Calculated properties

At the HSE06 hybrid DFT level, the aluminum molybdenum oxide Al6MoO12 (space group R-3) shows a calculated lowest direct bandgap of 3.991 eV, a modulus of rigidity (Hill average) of 124.0 GPa, a Hill-averaged Young's modulus of 317.7 GPa, a single-crystal elastic constant C11 of 405.9 GPa, a single-crystal elastic constant C12 of 141.0 GPa and a single-crystal elastic constant C13 of 177.6 GPa.
In the lab, CaGa2S4 (orthorhombic, Fddd) shows a band gap of 4.2 eV. At the r2SCAN meta-GGA level, the calcium gallium sulfide CaGa2S4 (space group I422) shows a calculated lowest direct bandgap of 3.209 eV.